Crystal, System, Method, Remark, Result
the reaction Ti(HI)(NH)I3* → Ti(NH)I3* + HI* on N/Ti-terminated TiN(100), -, rev-vdW-DF2, this method puts whole depositions too far uphill, reaction energy at infinite separation of the adsorbed species -0.13 eV
non-crystalline Al2O3 with 7.2 surface OH groups per square nanometer, "reaction O-H* + Ru(EtCp)2 → O-Ru(EtCp)* + EtCpH (Ru(EtCp)2 = bis(ethylcyclopentadienyl)ruthenium) at a full inhibitor layer of bis(dimethylamino)dimethylsilane (bound by SiMe2(NMe2)2 + H* → SiC4H12N* + C2H7N; 1.8 per nm²), less one molecule per cell,, 1.11 nm² surface unit cell", r2SCAN+rVV10, not checked against measurements; one patch of a glass that a learned potential made; the slab has a lower form, E(adsorbed products) − E(separated reactants) 0.43 eV; reaction energy from the separated reactants to the separated products 1.48 eV
the reaction H2* → 2 H* on Ru(0001) precovered with 2.0 CH2CHCHCH2 per nm², 1.02 nm² cell, r2SCAN+rVV10//rev-vdW-DF2, not checked against measurements; an adsorbed state may be short-lived, reaction energy at infinite separation of the adsorbed species -0.78 eV
dissociation of NH* into H* and N* on Si-terminated C49 TiSi2(021) (lattice parameters a < c < b), -, RPBE//rev-vdW-DF2, not checked against measurements, reaction energy at infinite separation of the adsorbed species 0.02 eV
"disordered RuO2 layer on Ru(0001), with 3.8 OH per nm² (a model of ruthenium's native oxide)", "reaction Hacac → C5H7O2* + H* (by C-H scission; Hacac = acetylacetone (enol)), 1.57 nm² cell", optB88-vdW//r2SCAN+rVV10, not checked against measurements; its electronic state is in doubt; one patch of a glass that a learned potential made, E(adsorbed products) − E(separated reactants) -0.94 eV
the reaction CH3* → CH2* + H* on Mo(110), -, optB88-vdW//rev-vdW-DF2, not checked against measurements, reaction energy at infinite separation of the adsorbed species -0.21 eV
amorphous TiO2 with 4.1 OH per nm², "reaction MoCl5 → MoCl4* + Cl* at a full inhibitor layer of butylphosphonic acid (bound by BuPO3H2 + OH* → PC4H10O3* + H2O; 3.4 per nm²), less one molecule per cell,, 1.46 nm² cell", rev-vdW-DF2//r2SCAN+rVV10, not checked against measurements; one patch of a glass that a learned potential made; the reference layer relaxed to a lower form, E(adsorbed products) − E(separated reactants) -0.56 eV
reaction W(OH)Cl4* + H* → WCl4* + H2O* on the W(110) surface, -, r2SCAN+rVV10//rev-vdW-DF2, this method puts whole depositions too far uphill, reaction energy at infinite separation of the adsorbed species 0.89 eV
the reaction CCC* → C2* + C* on Al-terminated RuAl(100), -, r2SCAN+rVV10//rev-vdW-DF2, not checked against measurements, reaction energy at infinite separation of the adsorbed species 0.00 eV
m-ZrO2(-111) hydroxylated with 4.5 bridging OH nm⁻², "reaction O-H* + Zr(NMe2)4 → O-Zr(NMe2)3* + HNMe2 (Zr(NMe2)4 = tetrakis(dimethylamido)zirconium), 1.33 nm² surface unit cell", rev-vdW-DF2//r2SCAN+rVV10, not checked against measurements, E(adsorbed products) − E(separated reactants) -2.76 eV; reaction energy from the separated reactants to the separated products -2.79 eV; product desorption energy -0.03 eV
the reaction WOI3* → WOI2* + I* on Si-terminated tetragonal WSi2(112), -, r2SCAN+rVV10//rev-vdW-DF2, this method puts whole depositions too far uphill; the surface itself rearranges, reaction energy at infinite separation of the adsorbed species -0.64 eV
surface reaction CH3CNCH3(ads) → CH3NCCH2(ads) + H(ads) on ScSi(010) with mixed Sc/Si termination (c < a < b), -, RPBE//rev-vdW-DF2, not checked against measurements; the program warned about an electronic state, reaction energy at infinite separation of the adsorbed species 0.05 eV